DFT results

HSE06 on r2SCAN geometries predicts that an O atom (bonded to 2 In and 1 Ga; 2.14 Å from the defect) at interstitial H (charge +1; as a hydroxyl; nearest metals Ga at 2.5 Å, In at 2.6 Å, Ga at 2.6 Å, Ga at 2.7 Å and In at 2.8 Å) in amorphous indium gallium oxide with an atomic In:Ga ratio of 1:1 (remark: such values missed their lab check; a learned potential made the glass; includes a lasting rearrangement of the glass) has a C_Q (e²qQ/h) of ¹⁷O of 5.53 MHz.
HSE06 on r2SCAN geometries gives an O atom (bonded to 1 In and 2 Ga; 1.59 Å from the defect) at interstitial H (charge +1; as a hydroxyl; nearest metals Zn at 2.3 Å, In at 2.4 Å, Ga at 2.6 Å, In at 2.6 Å and Ga at 2.8 Å) in a-InGaZnO (In:Ga:Zn = 1:2:1) (remark: such values missed their lab check; a learned potential made the glass) a C_Q (e²qQ/h) of ¹⁷O of 3.97 MHz.
HSE06 on r2SCAN geometries gives an O atom (bonded to 2 In and 1 Ga; 3.01 Å from the defect) at an O vacancy with one H 3.5 Å away (charge -1; as H on metal; the missing O was bonded to 1 Ga and 3 Zn; the metals nearest to the vacant site are Zn at 1.5 Å, Ga at 1.7 Å, Zn at 2.0 Å, In at 3.3 Å and Ga at 3.5 Å) in a-InGaZnO (In:Ga:Zn = 3:2:1) (remark: such values missed their lab check; a learned potential made the glass; metals trap two of the electrons, and in HSE06 such forms are almost never as stable as charge +1) a C_Q (e²qQ/h) of ¹⁷O of 5.46 MHz.
r²SCAN gives an O atom (bonded to 3 Ga; 3.65 Å from the defect) at an O vacancy (charge +2; the missing O was bonded to 1 In and 2 Ga; nearest metals Ga at 1.7 Å, Ga at 2.3 Å, In at 2.5 Å, Ga at 3.0 Å and Ga at 3.2 Å) in amorphous indium gallium oxide with an atomic In:Ga ratio of 1:5 (remark: such values missed their lab check; a learned potential made the glass) a C_Q (e²qQ/h) of ¹⁷O of 6.07 MHz and a η (EFG) of 0.29.